DFT results

anatase titanium dioxide by r2SCAN meta-GGA => lowest optical phonon at the zone centre (negative if imaginary) 137.7 cm⁻¹
AgCu2Sb (P3m1), +0.75% uniaxial strain along [11-20] by GGA-PBE => mean transverse strain -0.378 %
AuCuSn8 (#21), -1.2% (100) biaxial strain by GGA-PBE => longest distance from Cu to its first shell of neighbours 2.828 Å, strain normal to the (100) plane 0.915 %
scheelite-type lead tungstate, under an applied pressure of 6 GPa by r²SCAN+rVV10 => hole mass (harmonic mean over directions) 1.239 m_e